Computed values

| Formula | System | Method | Remark | Result |
|---|---|---|---|---|
| hexagonal MoTe2(0001) on hexagonal CdS(10-10) | - | r2SCAN+rVV10 | - | work of separation W_sep 0.28 J/m^2; minimum interfacial distance 3.35 angstrom; interfacial dipole shift -0.50 eV |
| NiSi(001)/Si(001) interface with S substituted for Si | 1.12×10¹⁴ per cm² | DFT (r2SCAN) | a nearly equal site gives another shift; an idealized interface; this method failed its lab check | n-type Schottky barrier ΦBn 0.40 eV; barrier height for hole injection from the contact 0.38 eV |